Simulation summary

Ru(CH2C(CH)CH2)* → Ru* + CH2C(CH)CH2* on Ru(0001)
functional: RPBE//rev-vdW-DF2
activation energy from the adsorbed reactant: 0.73 eV

Al(CH3)F* dissociation into AlF* and CH3* on Mo(321)
functional: optB88-vdW//rev-vdW-DF2
remark: the same calculation in rev-vdW-DF2 missed its lab check
activation energy from the adsorbed reactant: 0.06 eV